- InSbSe₃ [R3m, No. 160], on the lattice of BiSbSe3: PBE+D3(BJ) mean distance to the nearest neighbour 2.794 Å, mean distance from the In site to its 6 nearest neighbours 2.831 Å
- WRuIr2O8 [Pmmm], -3% biaxial strain in the (001) plane: PBE volume 11 Å³/atom
- PdAu₂Bi [P3m1, No. 156], at 8 GPa: LDA density of states within about 0.2 eV of the Fermi level 0.343 states/eV per atom
- Si₁₁C [Pm, No. 6]: r2SCAN shortest distance from Si to its first shell of neighbours 1.941 Å, longest distance from Si to its first shell of neighbours 2.448 Å